Task: estimate the r2SCAN+rVV10 result for C16H13ClN2S (space group P-1).
Answer: n(S 3p) per atom summed over filled states 3.8, occupied S 3p band centre relative to the VBM -3.66 eV, n(Cl 3p) per atom summed over filled states 5.1 and occupied Cl 3p band centre relative to the VBM -3.77 eV

Q: What does r2SCAN+U give for Mg2CrWO6 (space group P21/c, monoclinic)?
A: The n(Cr 3d) per atom summed over filled states is 4.1, the occupied Cr 3d band centre relative to the VBM is -3.36 eV, the n(W 5d) per atom summed over filled states is 3.3, the occupied W 5d band centre relative to the VBM is -5.56 eV, the n(O 2p) per atom summed over filled states is 5.1 and the occupied O 2p band centre relative to the VBM is -4.68 eV.

Q: What does DFT-r2SCAN give for Ba3Ga2Sn7 (space group P2/m)?
A: The n(Ba 5p) per atom summed over filled states is 6.0, the occupied Ba 5p band centre relative to EF is -14.03 eV, the n(Ga 4s) per atom summed over filled states is 1.2, the occupied Ga 4s band centre relative to EF is -6.90 eV, the n(Ga 4p) per atom summed over filled states is 2.3 and the occupied Ga 4p band centre relative to EF is -3.92 eV.

Task: estimate the r2SCAN+rVV10 result for RbAgSe3 (space group C2/c, monoclinic).
Answer: n(Rb 4p) per atom summed over filled states 6.0, occupied Rb 4p band centre relative to the VBM -11.00 eV, n(Ag 4d) per atom summed over filled states 9.8, occupied Ag 4d band centre relative to the VBM -3.98 eV, n(Se 4p) per atom summed over filled states 4.5 and occupied Se 4p band centre relative to the VBM -2.78 eV

Q: What does r2SCAN+U give for Cs4RbNp3O12 (space group I4/mmm, tetragonal)?
A: The n(Np 5f) per atom summed over filled states is 3.6, the occupied Np 5f band centre relative to the VBM is -1.70 eV, the n(O 2p) per atom summed over filled states is 4.6 and the occupied O 2p band centre relative to the VBM is -2.08 eV.

Q: What does DFT-r2SCAN give for AgAu3In (space group P21/m, monoclinic)?
A: The n(Ag 4d) per atom summed over filled states is 9.8, the occupied Ag 4d band centre relative to EF is -4.78 eV, the n(Au 5d) per atom summed over filled states is 9.7, the occupied Au 5d band centre relative to EF is -4.58 eV, the n(In 5s) per atom summed over filled states is 1.3 and the occupied In 5s band centre relative to EF is -6.20 eV.

Q: What does DFT-r2SCAN give for NaAs (space group P212121)?
A: The n(As 4s) per atom summed over filled states is 1.7, the occupied As 4s band centre relative to the VBM is -10.49 eV, the n(As 4p) per atom summed over filled states is 3.9 and the occupied As 4p band centre relative to the VBM is -2.52 eV.

Q: What does r2SCAN+rVV10 give for FrCuPuS3 (space group Cmcm, orthorhombic)?
A: The n(Cu 3d) per atom summed over filled states is 9.6, the occupied Cu 3d band centre relative to the VBM is -2.16 eV, the n(Pu 6d) per atom summed over filled states is 2.5, the n(Pu 5f) per atom summed over filled states is 5.1, the occupied Pu 5f band centre relative to the VBM is -1.42 eV and the n(S 3p) per atom summed over filled states is 4.7.

Q: What does r2SCAN+rVV10 give for BiAsN (space group C2/m, monoclinic)?
A: The n(Bi 6s) per atom summed over filled states is 1.9, the occupied Bi 6s band centre relative to the VBM is -10.95 eV, the n(Bi 6p) per atom summed over filled states is 2.5, the occupied Bi 6p band centre relative to the VBM is -3.26 eV, the n(As 4s) per atom summed over filled states is 1.8 and the occupied As 4s band centre relative to the VBM is -10.42 eV.

Q: What does DFT-r2SCAN give for YCo2ZnGe2 (space group P-3m1, trigonal)?
A: The n(Ge 4s) per atom summed over filled states is 1.4, the occupied Ge 4s band centre relative to EF is -9.37 eV, the n(Ge 4p) per atom summed over filled states is 3.3 and the occupied Ge 4p band centre relative to EF is -3.58 eV.

Q: What does DFT-r2SCAN give for Ca3Au9Sb2 (space group Immm, orthorhombic)?
A: The n(Au 5d) per atom summed over filled states is 9.8, the occupied Au 5d band centre relative to EF is -4.54 eV, the n(Sb 5s) per atom summed over filled states is 1.8, the occupied Sb 5s band centre relative to EF is -9.56 eV, the n(Sb 5p) per atom summed over filled states is 3.8 and the occupied Sb 5p band centre relative to EF is -3.76 eV.

Q: What does DFT-r2SCAN give for Ti2MoSi6 (space group C222, orthorhombic)?
A: The n(Ti 3d) per atom summed over filled states is 3.2, the occupied Ti 3d band centre relative to EF is -2.07 eV, the n(Mo 4d) per atom summed over filled states is 5.6, the occupied Mo 4d band centre relative to EF is -2.99 eV, the n(Si 3p) per atom summed over filled states is 2.7 and the occupied Si 3p band centre relative to EF is -4.34 eV.

Task: estimate the r2SCAN+rVV10 result for WMo2Se6 (space group P-6m2, hexagonal).
Answer: n(W 5d) per atom summed over filled states 5.0, occupied W 5d band centre relative to the VBM -3.12 eV, n(Mo 4d) per atom summed over filled states 5.2, occupied Mo 4d band centre relative to the VBM -3.02 eV, n(Se 4p) per atom summed over filled states 4.2 and occupied Se 4p band centre relative to the VBM -3.57 eV

Task: estimate the DFT-r2SCAN result for Fe6SiB2 (space group Immm, orthorhombic).
Answer: n(Fe 3d) per atom summed over filled states 6.8, occupied Fe 3d band centre relative to EF -2.89 eV, n(Si 3p) per atom summed over filled states 3.1, occupied Si 3p band centre relative to EF -4.92 eV, n(B 2p) per atom summed over filled states 2.8 and occupied B 2p band centre relative to EF -5.09 eV

Task: estimate the DFT-r2SCAN result for TiIrPdAl (space group F-43m, cubic).
Answer: n(Ti 3d) per atom summed over filled states 2.8, occupied Ti 3d band centre relative to EF -2.98 eV, n(Ir 5d) per atom summed over filled states 8.1, occupied Ir 5d band centre relative to EF -3.53 eV, n(Pd 4d) per atom summed over filled states 9.3 and occupied Pd 4d band centre relative to EF -4.18 eV

Task: estimate the DFT-r2SCAN result for MgTeF6 (space group R-3, rhombohedral).
Answer: n(Te 5s) per atom summed over filled states 1.8, occupied Te 5s band centre relative to the VBM -7.62 eV, n(Te 5p) per atom summed over filled states 1.3, occupied Te 5p band centre relative to the VBM -6.07 eV, n(F 2p) per atom summed over filled states 5.7 and occupied F 2p band centre relative to the VBM -3.64 eV

Task: estimate the DFT-r2SCAN result for Na4Be2SnSi6O18·2H2O (space group C2/c, monoclinic).
Answer: n(Si 3p) per atom summed over filled states 0.9, occupied Si 3p band centre relative to the VBM -4.38 eV, n(O 2p) per atom summed over filled states 5.2 and occupied O 2p band centre relative to the VBM -2.64 eV

Task: estimate the DFT-r2SCAN result for BaPaNbO6 (space group P-31c, trigonal).
Answer: n(Nb 4d) per atom summed over filled states 2.5, occupied Nb 4d band centre relative to the VBM -3.25 eV, n(O 2p) per atom summed over filled states 4.8 and occupied O 2p band centre relative to the VBM -1.84 eV

Q: What does DFT-r2SCAN give for Sc2TaRu3 (space group Cmmm, orthorhombic)?
A: The n(Sc 3d) per atom summed over filled states is 1.8, the occupied Sc 3d band centre relative to EF is -2.04 eV, the n(Ta 5d) per atom summed over filled states is 3.7, the occupied Ta 5d band centre relative to EF is -2.93 eV, the n(Ru 4d) per atom summed over filled states is 7.4 and the occupied Ru 4d band centre relative to EF is -2.24 eV.

Q: What does DFT-r2SCAN give for Ba3Ag2Ga2 (space group C2/m, monoclinic)?
A: The n(Ba 5p) per atom summed over filled states is 6.0, the occupied Ba 5p band centre relative to EF is -14.22 eV, the n(Ag 4d) per atom summed over filled states is 9.9, the occupied Ag 4d band centre relative to EF is -4.85 eV, the n(Ga 4s) per atom summed over filled states is 1.4 and the occupied Ga 4s band centre relative to EF is -6.17 eV.

Q: What does DFT-r2SCAN give for Na2CeWN4 (space group Pmn21, orthorhombic)?
A: The n(N 2p) per atom summed over filled states is 4.1 and the occupied N 2p band centre relative to the VBM is -2.09 eV.

Q: What does DFT-r2SCAN give for ScRuSb2 (space group P4/nmm, tetragonal)?
A: The n(Sc 3d) per atom summed over filled states is 1.8, the occupied Sc 3d band centre relative to EF is -2.27 eV, the n(Ru 4d) per atom summed over filled states is 7.6, the occupied Ru 4d band centre relative to EF is -2.40 eV, the n(Sb 5s) per atom summed over filled states is 1.6 and the occupied Sb 5s band centre relative to EF is -9.69 eV.

Q: What does DFT-r2SCAN give for Cm4NiRh3 (space group Pmm2, orthorhombic)?
A: The n(Rh 4d) per atom summed over filled states is 8.4 and the occupied Rh 4d band centre relative to EF is -2.44 eV.

Q: What does DFT-r2SCAN give for Ca2InGa2 (space group C2/m, monoclinic)?
A: The n(In 5s) per atom summed over filled states is 1.1, the occupied In 5s band centre relative to EF is -5.94 eV, the n(In 5p) per atom summed over filled states is 2.4, the occupied In 5p band centre relative to EF is -2.82 eV, the n(Ga 4s) per atom summed over filled states is 1.3 and the occupied Ga 4s band centre relative to EF is -6.10 eV.

Task: estimate the r2SCAN+rVV10 result for Tl3Cr2USe6 (space group C2/m, monoclinic).
Answer: n(U 5f) per atom summed over filled states 3.0, occupied U 5f band centre relative to EF -0.83 eV, n(Se 4p) per atom summed over filled states 4.5 and occupied Se 4p band centre relative to EF -3.33 eV

Q: What does DFT-r2SCAN give for VCoPdPt (space group I-4m2, tetragonal)?
A: The n(Pt 5d) per atom summed over filled states is 9.0 and the occupied Pt 5d band centre relative to EF is -3.87 eV.

Task: estimate the DFT-r2SCAN result for Ba8RhAu2Sn (space group P2/m).
Answer: n(Sn 5s) per atom summed over filled states 1.8, occupied Sn 5s band centre relative to EF -6.61 eV, n(Sn 5p) per atom summed over filled states 4.2 and occupied Sn 5p band centre relative to EF -1.12 eV

Q: What does r2SCAN+rVV10 give for Cm2BrCl5 (space group Pm, monoclinic)?
A: The per-atom curium 6d orbital population (occupied states) is 1.7, the per-atom curium 5f orbital population (occupied states) is 7.1, the centre of the filled Cm 5f band with respect to the valence band maximum is -1.61 eV, the n(Br 4p) per atom summed over filled states is 5.3, the occupied Br 4p band centre relative to the VBM is -1.14 eV and the n(Cl 3p) per atom summed over filled states is 5.4.

Q: What does r2SCAN+U give for MoO(PO4) (space group P-1)?
A: The n(Mo 4d) per atom summed over filled states is 3.5, the occupied Mo 4d band centre relative to the VBM is -4.90 eV, the n(P 3p) per atom summed over filled states is 1.0, the occupied P 3p band centre relative to the VBM is -6.35 eV, the n(O 2p) per atom summed over filled states is 4.9 and the occupied O 2p band centre relative to the VBM is -4.10 eV.

Task: estimate the DFT-r2SCAN result for La8C8Cl5 (space group P21/c).
Answer: n(Cl 3p) per atom summed over filled states 5.4 and occupied Cl 3p band centre relative to EF -6.05 eV

Task: estimate the DFT-r2SCAN result for YNiGa3 (space group I-4m2).
Answer: n(Y 4d) per atom summed over filled states 2.1, occupied Y 4d band centre relative to EF -2.34 eV, n(Ni 3d) per atom summed over filled states 8.9, occupied Ni 3d band centre relative to EF -1.58 eV, n(Ga 4s) per atom summed over filled states 1.0 and occupied Ga 4s band centre relative to EF -7.35 eV

Task: estimate the r2SCAN+U result for AgMnPdO4 (space group Imma, orthorhombic).
Answer: n(O 2p) per atom summed over filled states 5.0 and occupied O 2p band centre relative to the VBM -4.31 eV